First-principles data

formula & symmetry & method & result \\
\hline
AgCu & Pm-3m & LAK & formation enthalpy 0.1 eV/atom \\
AlGa4N6Sc & P3m1 & DD-RSH-CAM & theoretical energy band gap 3.8 eV \\